{"compound": "cubic Ag3AsSe4", "space_group": "No. 215", "method": "r2SCAN+rVV10", "NN As–Se separation [angstrom]": 2.38, "NN Ag–Se separation [angstrom]": 2.62}
{"compound": "monoclinic Cr5CsSe8", "space_group": "No. 12", "method": "r2SCAN meta-GGA", "NN Cr–Se separation [angstrom]": 2.48, "NN Cs–Se separation [angstrom]": 3.62}